First-principles data

monoclinic ZrO2 (P21/c, monoclinic), defect pair of C substituting for O and N substituting for O (CO–NO), defect charge +3, O site with CN = 3, C1 point symmetry
functional: HSE06 at r2SCAN's lattice
C–N bond length at the defect: 1.171 Å

monoclinic HfO2(-111) fluorinated to 18.3 F atoms/nm², C atom (bonded to N and 3 C; one of 2 alike) of intact adsorbed SiH2(NHtBu)2, surface coverage 0.76 nm⁻²
functional: r2SCAN+rVV10
remark: the surface is metastable, as it has a lower form; a bond of the surface opens
C–N bond length: 1.49 Å
length of the C–C bond: 1.53 Å
z − z(top heavy atom of the adsorbate-free surface): 2.5 Å